[DFT-r2SCAN] intermetallic ScHfTi in P-6m2: saturation magnetic polarisation Js = 0.11 T, spin polarization at the Fermi level = -29 %